Computed values

Q: What does AM05 give for Ba2VO3 in C2/m, no. 12 (on the lattice of Sr2VO3)?
A: The magnetic moment is 0.0 μB per atom.

Task: estimate the DFT-HSE06 result for Co2InGe in Fm-3m, no. 225.
Answer: magnetic moment 0.5 μB per atom

Q: What does DFT-PBEsol give for ordered Al0.5Ga0.5Ni3 in P4/mmm, no. 123?
A: The magnetic moment is 0.2 μB per atom.

Task: estimate the MS-B86bl result for FeIr2Co in Pmmn, no. 59 (-1% biaxial strain in the (001) plane).
Answer: magnetic moment 0.8 μB per atom